KGa<sub>3</sub>Ge in #107 by r2SCAN+rVV10 => magnetic moment 0.00 μ_B/atom